DFT results

formula & case & functional & remark & quadrupole coupling eQVzz/h of ¹⁷O [MHz] & field-gradient asymmetry η \\
\hline
baddeleyite-type hafnium dioxide & Ca dopant on a Hf site complexed with an O vacancy (CaHf–VO), charge -1, spin 1/2, on the O site with 3 Hf at a mean 2.08 Å, about C1 symmetry, nucleus: O with 4 Hf at 2.08 to 2.25 Å, 4.92 Å from the atom with the most spin & HSE06 & the sign means little, as η is near 1 & -0.75 & 0.94 \\